Simulation summary

We ran PBEsol on the Pd dopant in an asymmetrical Σ9 [1-10] (111)/(-1-15) tilt grain boundary of FCC Cu (1 solute atom per 1.00 nm²) (remark: only its sign in r2SCAN was checked against measurements) and found that its Rice-Wang change in work of separation per solute atom, solute left in its as-cleaved position (negative if embrittling) is 0.10 eV.
When Hf at the [1-100](11-22) STGB in hcp Ru (tilt axis [1-100], boundary plane (11-22)) (1 solute atom per 0.95 nm²) is calculated with RPBE (remark: only its sign in r2SCAN was checked against measurements), the Rice-Wang ΔW<sub>sep</sub> per solute, most favorable free-surface site on either side of the fracture (< 0 embrittling) is -0.48 eV.
We ran r2SCAN on the Ru(0001)/bcc Ta(110) CSL heterointerface containing S (solute coverage 1 atom per 0.76 nm², 6:5 coincidence cell, 19.5° rotation, Ta strained 0.2% and -1.8%) (remark: this method missed its lab check; an idealized interface, with no sites tried inside the Ta; the conductor would break within itself first) and found that its Rice-Wang change in work of separation per solute atom, solute on the Ru fracture surface (negative if embrittling) is -3.06 eV and its change in ideal work of separation per area, solute remaining on the Ru surface is -0.65 J/m².
We ran PBEsol on Mo substituting for Ir at the Σ3 (112)[1-10] symmetric tilt grain boundary in CsCl-type IrAl (one solute atom per 0.88 nm²) (remark: not checked against measurements) and found that its Rice-Wang change in work of separation per solute atom, solute left in its as-cleaved position (negative if embrittling) is 1.13 eV.